{"formula": "LaNbO8Th2", "sg": "I-42m", "case": "face: (0 0 1)", "xc": "r2SCAN", "E_surf of the energetically most favourable (001) termination [J m-2]": 0.80}
{"formula": "Ca2Ir3Ni3Sr", "sg": "C2", "case": "face: (0 0 1)", "xc": "r2SCAN", "E_surf of the energetically most favourable (001) termination [J m-2]": 0.68, "electron work function ϕ of the (001) facet in its energetically favoured termination [eV]": 1.79}
{"formula": "B20Er3Ho3Ta4", "sg": "P6/mmm", "case": "face: (0 0 1)", "xc": "r2SCAN+rVV10", "E_surf of the energetically most favourable (001) termination [J m-2]": 1.76, "electron work function ϕ of the (001) facet in its energetically favoured termination [eV]": 3.80}
{"formula": "Ag3Al2O12V3", "sg": "Ia-3d", "case": "face: (0 0 1)", "xc": "r2SCAN", "E_surf of the energetically most favourable (001) termination [J m-2]": 0.56}
{"formula": "Al5Ba2MgSi2", "sg": "P-4m2", "case": "face: (0 0 1)", "xc": "r2SCAN", "E_surf of the energetically most favourable (001) termination [J m-2]": 0.46}
{"formula": "Ba2O7Pa2", "sg": "Fd-3m", "case": "face: (0 0 1)", "xc": "r2SCAN", "E_surf of the energetically most favourable (001) termination [J m-2]": 0.89}
{"formula": "F24In3Li2NaRh4", "sg": "R-3", "case": "face: (0 0 1)", "xc": "r2SCAN", "E_surf of the energetically most favourable (001) termination [J m-2]": 0.40}
{"formula": "AlTaO4", "sg": "C2/m", "case": "face: (0 0 1)", "xc": "r2SCAN+rVV10", "E_surf of the energetically most favourable (001) termination [J m-2]": 1.11}